DFT results

- tetragonal Cu2CdGeSe4, substitutional Hf impurity at the Cu site, 1 in 8: DFT-r2SCAN lattice constant a 5.809 Å, lattice constant c 11.48 Å, mean distance from the doped site to its 4 nearest neighbours 2.532 Å, change in volume per atom 4.865 %